Calculations on a bismuth-on-titanium substitution (Bi_Ti) (site 3 of 3) in Hf2ZrTi3N6 (Cm) (with 16.7% bismuth) with HSE12s (remark: doubtful: the cells may differ in a second way, such as a distortion that only some of them made, so their differences needn't come from the stated change) yield a density of states N(E) averaged over approximately EF ± 0.4 eV of 0.186 states/eV per atom.
Calculations on a neutral potassium-site vacancy (V_K) (8-fold site) in K3CrO8 (I-42m) (24-atom cell, chemical potentials of the pure elements) with DFT-PBEsol yield an E_f of 3.2 eV.
Calculations on YScSb2 (P-3m1) with MACE-MPA-0 (machine-learned potential) yield an enthalpy of formation of -1.0 eV/atom.
With SOGGA11, we obtain for a neutral Sn vacancy in LiZrRhSn (F-43m) (32-atom cell, from the pure elements) (remark: doubtful: it includes the strain energy of another functional's geometry) an E_f of 4.8 eV.
Calculations on a tungsten-on-molybdenum substitution (W_Mo) in Ta2Mo (C2/m) (site fraction 1/12) with hybrid DFT (HSE06) yield a density of states N(E) averaged over approximately EF ± 0.4 eV of 0.674 states/eV per atom.
Calculations on a neutral hafnium-site vacancy (V_Hf) (site 3 of 3) in ScHf5N5 (P-1) (33-atom cell, chemical potentials of the pure elements) with optB88-vdW (remark: doubtful: it includes the strain energy of another functional's geometry) yield an E_f of 3.2 eV.
Calculations on I substituting for Te in Sc2TeSe (R3m) (7.69% I) with DFT-PBEsol yield a density of states N(E) averaged over approximately EF ± 0.4 eV of 0.486 states/eV per atom.
With HSEsol, we obtain for the CaMnF6 (100) surface (C2/m) (3.9 Å thick film) a CBM depth below vacuum of 5.4 eV.